Simulation summary

MgLa₃Zn₄ (101̄0) surface (R3̄m), 7.3 Å thick film
functional: HSE
remark: doubtful: it includes the strain energy of another functional's geometry
γ_surf: 1.0 J/m²

CaLaZn (110) surface (I4mm), 10.2 Å thick film
functional: r²SCAN+SOC
remark: doubtful: it includes the strain energy of another functional's geometry
γ_surf: 0.7 J/m²

Sc₃RhPd₂Ga₃ (101̄0) surface (P6̄2m), 19.0 Å thick film
functional: GGA-PBEsol
γ_surf: 1.8 J/m²

VNbO₄ (100) surface (Cmm2), 9.9 Å thick film
functional: BEEF-vdW
remark: doubtful: it includes the strain energy of another functional's geometry
γ_surf: 0.9 J/m²

Sc₂BiO (001) surface (P4/nmm), 8.3 Å thick film
functional: r²SCAN+rVV10
γ_surf: 0.7 J/m²

U₂PtC₂ (110) surface (I4/mmm), 4.9 Å thick film
functional: CHGNet 0.3.0 (machine-learned potential)
γ_surf: 0.9 J/m²

Hg₂ZnS₃ (010) surface (Cmc2₁), 10.5 Å thick film
functional: rMS-RPBEl
remark: doubtful: it includes the strain energy of another functional's geometry
γ_surf: 0.1 J/m²

Pt₃Cu₄ (001) surface (I4/mmm), 12.1 Å thick film
functional: GGA-PBEsol
γ_surf: 2.1 J/m²

Cu₂CdSiSSe₃ (010) surface (Cm), 4.0 Å thick film
functional: GGA-PBEsol
γ_surf: 0.4 J/m²

Fe₄Pt₂Pd₃ (100) surface (C2/m), 12.0 Å thick film
functional: PET-OMat-S (machine-learned potential)
γ_surf: 2.0 J/m²

Ca₃Zn₂As₄ (010) surface (C2/m), 8.2 Å thick film
functional: HSE
remark: doubtful: it includes the strain energy of another functional's geometry
γ_surf: 0.8 J/m²

PtAg₃ (100) surface (I4/mmm), 8.1 Å thick film
functional: vdW-DF3-opt1
remark: doubtful: it includes the strain energy of another functional's geometry
γ_surf: 1.4 J/m²

BaZnSi (P63/mmc), (11-20) surface, 8.6 Å film
functional: r²SCAN
γ_surf: 0.8 J/m²

CdInAsS (112̄0) surface (R3m), 12.7 Å thick film
functional: PET-MAD-S 1.6+D3(BJ) (machine-learned potential)
γ_surf: 0.6 J/m²

InAl3N2As2 (P3m1), (11-20) surface, 7.3 Å film
functional: PET-OMat-S (machine-learned potential)
γ_surf: 0.3 J/m²

InGa2As2Sb (Imm2), (100) surface, 4.2 Å film
functional: MACE-MPA-0 (machine-learned potential)
γ_surf: 0.4 J/m²